Relaxed structures from a DFT study of these cases, among others:
- a bilayer of GaSe-type GaInSe2 (Se-Ga-In-Se from the bottom) in AbbA BccB stacking; sites lettered from the bottom, anions in capitals
- a bilayer of GaSe-type GaInSe2 (Se-Ga-In-Se from the bottom) in AbbA CaaC stacking; sites lettered from the bottom, anions in capitals
- a bilayer of GaSe-type GaInSe2 (Se-Ga-In-Se from the bottom) midway between AbbA BccB and AbbA CaaC stacking; sites lettered from the bottom, anions in capitals
- a bilayer of GaSe-type GaInSe2 (Se-Ga-In-Se from the bottom) in AbbA AbbA stacking; sites lettered from the bottom, anions in capitals
- a bilayer of GaSe-type GaInSe2 (Se-Ga-In-Se from the bottom) sliding from AbbA BccB to AbbA CaaC stacking; sites lettered from the bottom, anions in capitals
- a bilayer of GaSe-type GaInSe2 (Se-Ga-In-Se from the bottom) with its upper layer shifted 1/6 of the cell's long diagonal from AbbA AbbA stacking; sites lettered from the bottom, anions in capitals
- a bilayer of GaSe-type GaInSe2 (Se-Ga-In-Se from the bottom) with its upper layer shifted 5/12 of the cell's long diagonal from AbbA AbbA stacking; sites lettered from the bottom, anions in capitals
- a bilayer of GaSe-type GaInSe2 (Se-Ga-In-Se from the bottom) with its upper layer shifted 7/12 of the cell's long diagonal from AbbA AbbA stacking; sites lettered from the bottom, anions in capitals

They can include metastable forms, forms that only their symmetry keeps from distorting, and reference structures, such as a clean host or a free molecule. Many lattices were held, and may come from another functional.

A free-standing sheet (2 Ga, 2 In and 4 Se atoms), relaxed in r2SCAN+rVV10:
8
Lattice="3.3537 -1.9363 0 3.3537 1.9363 0 0 0 28" pbc="T T F"
Se 0 0 6.964
Ga 2.236 0 8.082
In 2.236 0 10.696
Se 0 0 12.048
Se 0 0 15.954
Ga 2.236 0 17.072
In 2.236 0 19.686
Se 0 0 21.035

A free-standing sheet (2 Ga, 2 In and 4 Se atoms), relaxed in r2SCAN+rVV10 with the layers' lateral shift held:
8
Lattice="3.3537 -1.9363 0 3.3537 1.9363 0 0 0 28" pbc="T T F"
Se 0.015 0 7.115
Ga 2.251 0 8.232
In 2.223 0 10.846
Se 6.69 0 12.197
Se 1.135 0 15.804
Ga 3.365 0 16.922
In 3.34 0 19.536
Se 1.104 0 20.885

A free-standing sheet (2 Ga, 2 In and 4 Se atoms), relaxed in r2SCAN+rVV10:
8
Lattice="3.3537 -1.9363 0 3.3537 1.9363 0 0 0 28" pbc="T T F"
Se 0 0 7.319
Ga 2.236 0 8.436
In 2.236 0 11.05
Se 0 0 12.4
Se 2.236 0 15.602
Ga 4.472 0 16.718
In 4.472 0 19.333
Se 2.236 0 20.682

A free-standing sheet (2 Ga, 2 In and 4 Se atoms), relaxed in r2SCAN+rVV10 with the layers' lateral shift held:
8
Lattice="3.3537 -1.9363 0 3.3537 1.9363 0 0 0 28" pbc="T T F"
Se 6.695 0 7.282
Ga 2.222 0 8.399
In 2.249 0 11.014
Se 0.013 0 12.364
Se 2.787 0 15.637
Ga 5.027 0 16.754
In 5.036 0 19.369
Se 2.801 0 20.718

A free-standing sheet (2 Ga, 2 In and 4 Se atoms), relaxed in r2SCAN+rVV10 with the layers' lateral shift held:
8
Lattice="3.3537 -1.9363 0 3.3537 1.9363 0 0 0 28" pbc="T T F"
Se 6.704 0 7.25
Ga 2.232 0 8.367
In 2.24 0 10.981
Se 0.002 0 12.332
Se 3.354 0 15.669
Ga 5.593 0 16.787
In 5.588 0 19.401
Se 3.352 0 20.75

A free-standing sheet (2 Ga, 2 In and 4 Se atoms), relaxed in r2SCAN+rVV10 with the layers' lateral shift held:
8
Lattice="3.3537 -1.9363 0 3.3537 1.9363 0 0 0 28" pbc="T T F"
Se 0.004 0 7.275
Ga 2.24 0 8.392
In 2.234 0 11.006
Se 6.702 0 12.356
Se 3.92 0 15.645
Ga 6.155 0 16.762
In 6.141 0 19.376
Se 3.906 0 20.726

A free-standing sheet (2 Ga, 2 In and 4 Se atoms), relaxed in r2SCAN+rVV10:
8
Lattice="3.3537 -1.9363 0 3.3537 1.9363 0 0 0 28" pbc="T T F"
Se 0 0 7.307
Ga 2.236 0 8.424
In 2.236 0 11.039
Se 0 0 12.388
Se 4.472 0 15.613
Ga 0 0 16.73
In 0 0 19.344
Se 4.472 0 20.693

A free-standing sheet (2 Ga, 2 In and 4 Se atoms), relaxed in r2SCAN+rVV10 with the layers' lateral shift held:
8
Lattice="3.3537 -1.9363 0 3.3537 1.9363 0 0 0 28" pbc="T T F"
Se 6.689 0 7.113
Ga 2.216 0 8.23
In 2.252 0 10.845
Se 0.021 0 12.196
Se 5.567 0 15.806
Ga 1.099 0 16.923
In 1.138 0 19.538
Se 5.61 0 20.887

A free-standing sheet (2 Ga, 2 In and 4 Se atoms), relaxed in rev-vdW-DF2:
8
Lattice="3.3812 -1.9522 0 3.3812 1.9522 0 0 0 28" pbc="T T F"
Se 0 0 6.957
Ga 2.254 0 8.095
In 2.254 0 10.727
Se 0 0 12.097
Se 0 0 15.905
Ga 2.254 0 17.045
In 2.254 0 19.677
Se 0 0 21.043

A free-standing sheet (2 Ga, 2 In and 4 Se atoms), relaxed in rev-vdW-DF2 with the layers' lateral shift held:
8
Lattice="3.3812 -1.9522 0 3.3812 1.9522 0 0 0 28" pbc="T T F"
Se 0.018 0 7.102
Ga 2.272 0 8.24
In 2.238 0 10.872
Se 6.742 0 12.242
Se 1.147 0 15.76
Ga 3.395 0 16.9
In 3.365 0 19.532
Se 1.11 0 20.898

A free-standing sheet (2 Ga, 2 In and 4 Se atoms), relaxed in rev-vdW-DF2:
8
Lattice="3.3812 -1.9522 0 3.3812 1.9522 0 0 0 28" pbc="T T F"
Se 0 0 7.314
Ga 2.254 0 8.451
In 2.254 0 11.084
Se 0 0 12.453
Se 2.254 0 15.548
Ga 4.508 0 16.688
In 4.508 0 19.32
Se 2.254 0 20.687

A free-standing sheet (2 Ga, 2 In and 4 Se atoms), relaxed in rev-vdW-DF2 with the layers' lateral shift held:
8
Lattice="3.3812 -1.9522 0 3.3812 1.9522 0 0 0 28" pbc="T T F"
Se 6.751 0 7.28
Ga 2.243 0 8.417
In 2.265 0 11.05
Se 0.011 0 12.418
Se 2.809 0 15.583
Ga 5.068 0 16.722
In 5.078 0 19.355
Se 2.824 0 20.721

A free-standing sheet (2 Ga, 2 In and 4 Se atoms), relaxed in rev-vdW-DF2 with the layers' lateral shift held:
8
Lattice="3.3812 -1.9522 0 3.3812 1.9522 0 0 0 28" pbc="T T F"
Se 6.759 0 7.243
Ga 2.25 0 8.381
In 2.26 0 11.013
Se 0.003 0 12.382
Se 3.382 0 15.619
Ga 5.639 0 16.759
In 5.633 0 19.391
Se 3.379 0 20.757

A free-standing sheet (2 Ga, 2 In and 4 Se atoms), relaxed in rev-vdW-DF2 with the layers' lateral shift held:
8
Lattice="3.3812 -1.9522 0 3.3812 1.9522 0 0 0 28" pbc="T T F"
Se 0.005 0 7.269
Ga 2.259 0 8.406
In 2.252 0 11.039
Se 6.756 0 12.407
Se 3.954 0 15.593
Ga 6.208 0 16.734
In 6.189 0 19.366
Se 3.935 0 20.732

A free-standing sheet (2 Ga, 2 In and 4 Se atoms), relaxed in rev-vdW-DF2:
8
Lattice="3.3812 -1.9522 0 3.3812 1.9522 0 0 0 28" pbc="T T F"
Se 0 0 7.301
Ga 2.254 0 8.439
In 2.254 0 11.071
Se 0 0 12.439
Se 4.508 0 15.56
Ga 0 0 16.701
In 0 0 19.334
Se 4.508 0 20.7

A free-standing sheet (2 Ga, 2 In and 4 Se atoms), relaxed in rev-vdW-DF2 with the layers' lateral shift held:
8
Lattice="3.3812 -1.9522 0 3.3812 1.9522 0 0 0 28" pbc="T T F"
Se 6.747 0 7.099
Ga 2.239 0 8.237
In 2.267 0 10.869
Se 0.018 0 12.239
Se 5.615 0 15.762
Ga 1.111 0 16.903
In 1.145 0 19.535
Se 5.654 0 20.901

A free-standing sheet (2 Ga, 2 In and 4 Se atoms), relaxed in optB86b-vdW:
8
Lattice="3.3714 -1.9465 0 3.3714 1.9465 0 0 0 28" pbc="T T F"
Se 0 0 6.957
Ga 2.248 0 8.098
In 2.248 0 10.725
Se 0 0 12.101
Se 0 0 15.901
Ga 2.248 0 17.045
In 2.248 0 19.671
Se 0 0 21.043

A free-standing sheet (2 Ga, 2 In and 4 Se atoms), relaxed in optB86b-vdW with the layers' lateral shift held:
8
Lattice="3.3714 -1.9465 0 3.3714 1.9465 0 0 0 28" pbc="T T F"
Se 0.019 0 7.102
Ga 2.267 0 8.242
In 2.231 0 10.869
Se 6.721 0 12.244
Se 1.144 0 15.757
Ga 3.386 0 16.9
In 3.354 0 19.527
Se 1.106 0 20.899

A free-standing sheet (2 Ga, 2 In and 4 Se atoms), relaxed in optB86b-vdW:
8
Lattice="3.3714 -1.9465 0 3.3714 1.9465 0 0 0 28" pbc="T T F"
Se 0 0 7.309
Ga 2.248 0 8.449
In 2.248 0 11.077
Se 0 0 12.451
Se 2.248 0 15.551
Ga 4.495 0 16.693
In 4.495 0 19.32
Se 2.248 0 20.692

A free-standing sheet (2 Ga, 2 In and 4 Se atoms), relaxed in optB86b-vdW with the layers' lateral shift held:
8
Lattice="3.3714 -1.9465 0 3.3714 1.9465 0 0 0 28" pbc="T T F"
Se 6.731 0 7.28
Ga 2.236 0 8.42
In 2.259 0 11.047
Se 0.012 0 12.421
Se 2.8 0 15.581
Ga 5.053 0 16.723
In 5.064 0 19.35
Se 2.816 0 20.721

A free-standing sheet (2 Ga, 2 In and 4 Se atoms), relaxed in optB86b-vdW with the layers' lateral shift held:
8
Lattice="3.3714 -1.9465 0 3.3714 1.9465 0 0 0 28" pbc="T T F"
Se 6.739 0 7.24
Ga 2.243 0 8.381
In 2.253 0 11.008
Se 0.003 0 12.381
Se 3.372 0 15.619
Ga 5.623 0 16.762
In 5.617 0 19.389
Se 3.369 0 20.761

A free-standing sheet (2 Ga, 2 In and 4 Se atoms), relaxed in optB86b-vdW with the layers' lateral shift held:
8
Lattice="3.3714 -1.9465 0 3.3714 1.9465 0 0 0 28" pbc="T T F"
Se 0.005 0 7.267
Ga 2.252 0 8.407
In 2.245 0 11.034
Se 6.736 0 12.407
Se 3.943 0 15.593
Ga 6.191 0 16.736
In 6.171 0 19.363
Se 3.924 0 20.734

A free-standing sheet (2 Ga, 2 In and 4 Se atoms), relaxed in optB86b-vdW:
8
Lattice="3.3714 -1.9465 0 3.3714 1.9465 0 0 0 28" pbc="T T F"
Se 0 0 7.299
Ga 2.248 0 8.439
In 2.248 0 11.066
Se 0 0 12.438
Se 4.495 0 15.561
Ga 0 0 16.704
In 0 0 19.331
Se 4.495 0 20.702

A free-standing sheet (2 Ga, 2 In and 4 Se atoms), relaxed in optB86b-vdW with the layers' lateral shift held:
8
Lattice="3.3714 -1.9465 0 3.3714 1.9465 0 0 0 28" pbc="T T F"
Se 6.726 0 7.099
Ga 2.232 0 8.239
In 2.261 0 10.866
Se 0.019 0 12.241
Se 5.597 0 15.76
Ga 1.107 0 16.903
In 1.143 0 19.53
Se 5.639 0 20.901

A free-standing sheet (2 Ga, 2 In and 4 Se atoms), relaxed in LDA:
8
Lattice="3.3107 -1.9114 0 3.3107 1.9114 0 0 0 28" pbc="T T F"
Se 0 0 7.076
Ga 2.207 0 8.197
In 2.207 0 10.773
Se 0 0 12.13
Se 0 0 15.872
Ga 2.207 0 16.995
In 2.207 0 19.572
Se 0 0 20.924

A free-standing sheet (2 Ga, 2 In and 4 Se atoms), relaxed in LDA with the layers' lateral shift held:
8
Lattice="3.3107 -1.9114 0 3.3107 1.9114 0 0 0 28" pbc="T T F"
Se 0.014 0 7.226
Ga 2.221 0 8.346
In 2.195 0 10.923
Se 6.606 0 12.28
Se 1.118 0 15.721
Ga 3.32 0 16.845
In 3.299 0 19.422
Se 1.091 0 20.774

A free-standing sheet (2 Ga, 2 In and 4 Se atoms), relaxed in LDA:
8
Lattice="3.3107 -1.9114 0 3.3107 1.9114 0 0 0 28" pbc="T T F"
Se 0 0 7.464
Ga 2.207 0 8.584
In 2.207 0 11.162
Se 0 0 12.519
Se 2.207 0 15.482
Ga 4.414 0 16.606
In 4.414 0 19.184
Se 2.207 0 20.536

A free-standing sheet (2 Ga, 2 In and 4 Se atoms), relaxed in LDA with the layers' lateral shift held:
8
Lattice="3.3107 -1.9114 0 3.3107 1.9114 0 0 0 28" pbc="T T F"
Se 6.609 0 7.426
Ga 2.195 0 8.546
In 2.219 0 11.123
Se 0.012 0 12.48
Se 2.751 0 15.521
Ga 4.963 0 16.645
In 4.972 0 19.223
Se 2.765 0 20.574

A free-standing sheet (2 Ga, 2 In and 4 Se atoms), relaxed in LDA with the layers' lateral shift held:
8
Lattice="3.3107 -1.9114 0 3.3107 1.9114 0 0 0 28" pbc="T T F"
Se 6.617 0 7.384
Ga 2.202 0 8.504
In 2.213 0 11.081
Se 0.004 0 12.438
Se 3.312 0 15.563
Ga 5.522 0 16.687
In 5.515 0 19.265
Se 3.308 0 20.617

A free-standing sheet (2 Ga, 2 In and 4 Se atoms), relaxed in LDA with the layers' lateral shift held:
8
Lattice="3.3107 -1.9114 0 3.3107 1.9114 0 0 0 28" pbc="T T F"
Se 0.003 0 7.411
Ga 2.21 0 8.531
In 2.206 0 11.108
Se 6.616 0 12.464
Se 3.872 0 15.536
Ga 6.08 0 16.661
In 6.06 0 19.238
Se 3.853 0 20.59

A free-standing sheet (2 Ga, 2 In and 4 Se atoms), relaxed in LDA:
8
Lattice="3.3107 -1.9114 0 3.3107 1.9114 0 0 0 28" pbc="T T F"
Se 0 0 7.45
Ga 2.207 0 8.57
In 2.207 0 11.147
Se 0 0 12.503
Se 4.414 0 15.497
Ga 0 0 16.621
In 0 0 19.199
Se 4.414 0 20.551

A free-standing sheet (2 Ga, 2 In and 4 Se atoms), relaxed in LDA with the layers' lateral shift held:
8
Lattice="3.3107 -1.9114 0 3.3107 1.9114 0 0 0 28" pbc="T T F"
Se 6.61 0 7.224
Ga 2.196 0 8.344
In 2.216 0 10.921
Se 0.013 0 12.278
Se 5.502 0 15.724
Ga 1.091 0 16.847
In 1.117 0 19.424
Se 5.532 0 20.776

A free-standing sheet (2 Ga, 2 In and 4 Se atoms), relaxed in r2SCAN+rVV10 with the layers' lateral shift held:
8
Lattice="3.3537 -1.9363 0 3.3537 1.9363 0 0 0 28" pbc="T T F"
Se 3.356 1.917 7.196
Ga 2.239 -0.02 8.313
In 2.234 0.017 10.927
Se 3.35 -1.914 12.278
Se 3.357 0.465 15.723
Ga 5.596 0.472 16.84
In 5.584 0.499 19.455
Se 3.349 0.499 20.804
